According to PBE0-D3(BJ)//ωB97X-D3(BJ), the gas-phase DEA reaction WI2 + e⁻ → WI⁻ + I (remark: not checked against measurements; includes a large, rough spin-orbit shift; a ground state's spin is unsure) has a reaction threshold energy from thermochemistry at 0 K of 1.73 eV. According to r2SCAN + a Boltzmann size-effect model, hexagonal lithium nickel nitride (Li5Ni3N3) (P-62m) ((11-20) surface orientation, [0001] transport direction, no grain boundaries, purely diffuse surface scattering) (remark: not checked against measurements; its bulk resistivity comes from a calculation that missed its lab check) has a ρ_film (5 nm, 295 K) of 1.63 μΩ cm, a ρ_film (10 nm, 295 K) of 1.30 μΩ cm and a ρ_film (20 nm, 295 K) of 1.12 μΩ cm. According to ωB97M(2)//PBE0-D3(BJ), the gas-phase reaction SeH(NEt2) → SeH(NHEt) + C2H4 (remark: not checked against measurements) has a ΔH(298 K) of reaction of 85.7 kJ/mol. According to r2SCAN+rVV10, vacancy-compensated Ga-doped Pca2₁ Hf0.5Zr0.5O2, Ga on 6.25% of cation sites and vacancies on 1.56% of O sites (single-domain (111) epitaxial film at 0% in-plane biaxial strain, single Hf15Zr15Ga2O63 SQS, 1 ∥ long axis, 3 ∥ polarization defined relative to the fluorite phase) (remark: not checked against measurements) has an e33 of -1.29 C/m², an e31 of -1.49 C/m², an e32 of -1.61 C/m², an e15 of -0.23 C/m² and an e24 of 0.88 C/m². According to rev-vdW-DF2//r2SCAN+rVV10, the reaction [C4H9S]* + Hf(MeCp)2Me2 → Me* + [C4H9S]Hf(MeCp)2Me (Hf(MeCp)2Me2 = dimethylbis(methylcyclopentadienyl)hafnium) at a full inhibitor layer of butanethiol (bound by BuSH + OH* → C4H9S* + H2O; 3.3 per nm²) on a-HfO2 slab with 6.7 surface OH per nm² (1.19 nm² of surface per supercell) (remark: not checked against measurements; one patch of a glass that a learned potential made; the separated products may be too high) has a reaction energy to the fully separated products, referenced to the separated reactants of 0.41 eV. At the rev-vdW-DF2 level, an adsorbed oxygen atom on a freestanding β-Sb monolayer (remark: depends on the cell's size; not checked against measurements) shows a binding energy of the free neutral atom to the sheet (positive if bound) of 4.56 eV. According to RPBE + defect scattering theory, Pt on Al's site in PtAl2 (Fm-3m) (remark: not checked against measurements; spin-orbit coupling would change it) has a Δρ_0/c in the dilute limit of 7.35 μΩ cm per at.%. At the DD-r2SCAN level, Fe at the Ga position in monoclinic IGZO (P2/m) (ordered cation arrangement, net magnetization 4 μB (q = +1), 5 μB (q = 0)) (remark: such barriers missed their lab check, and real ones can be far lower) shows an E_b,n (classical, CC diagram, q = +1 before capture) of 0.72 eV, a Marcus electron-capture barrier, q = +1 of 1.21 eV, a classical hole capture barrier at charge 0 from the configuration coordinate diagram of 0.00 eV and a Marcus barrier for hole capture in charge state 0 of 0.01 eV. At the r²SCAN level, N on a lattice site next to As on a lattice site in diamond-cubic germanium (experimental lattice constants, q = 0) (remark: such values missed their lab check; one k-point can split like atoms by about 0.3 eV) shows a Ge 2p binding-energy shift from the defect-free crystal in the initial-state approximation (average of 3 atoms 2.6 Å from the defect center) of 0.45 eV, a Ge 2p binding-energy shift from the defect-free crystal in the initial-state approximation (average of 3 atoms 3.4 Å from the defect center) of 0.09 eV, a Ge 2p binding-energy shift from the defect-free crystal in the initial-state approximation (average of 5 atoms 3.9 Å from the defect center) of 0.12 eV and a Ge 2p binding-energy shift from the defect-free crystal in the initial-state approximation (average of 3 atoms 4.7 Å from the defect center) of -0.13 eV. At the LDA on r2SCAN+rVV10 geometries level, Sr in place of Hf paired with a vacancy of O at the 180° domain wall on (010) in polar orthorhombic (Pca21) HfO2 (with the tetragonal pattern reversed and the polar layers in register, which is locally Pbca, charge 0, defect at (0, 0, 0) and (0.25, -0.25, -0.25) of the non-polar parent's cell, 3-fold O site, one defect per 53 Å² of wall, wall moving with oxygen crossing the cation plane) (remark: not checked against measurements) shows a domain-wall motion barrier without the defect, for the same wall area of 0.840 eV. According to PBEsol + non-self-consistent spin-orbit coupling on rescaled r2SCAN geometries, a free-standing 1.26 nm thick (10-10) film of WC (P-6m2) (10 atomic layers, unlike faces with the top one C-terminated, 300 K, current along [0001]) (remark: not checked against measurements; functionals differ widely on its moments) has a G_ball/W (ΔE_F = -0.2 eV) of 10.1 G₀/nm, a G_ball/W (ΔE_F = -0.1 eV) of 10.0 G₀/nm, a G_ball/W (ΔE_F = +0.1 eV) of 9.96 G₀/nm and a G_ball/W (ΔE_F = +0.2 eV) of 9.75 G₀/nm. According to harmonic transition-state theory on r2SCAN+rVV10//rev-vdW-DF2, the reaction SiH2Cl2* → SiH2Cl* + Cl* on Ni/Si-terminated NiSi(111) precovered with 2.6 Si per nm² (1.16 nm² cell) (remark: the same calculation in rev-vdW-DF2 missed its lab check on clean surfaces' barriers) has a 200 °C forward rate constant, log10(k/s⁻¹) of 2.2, a 300 °C forward rate constant, log10(k/s⁻¹) of 3.9, a 400 °C forward rate constant, log10(k/s⁻¹) of 5.1, a 300 °C reverse rate constant per site at unit coverages, log10(k/s⁻¹) of -3.1 and a log10 of the reactive sticking coefficient at 300 °C of -8.6.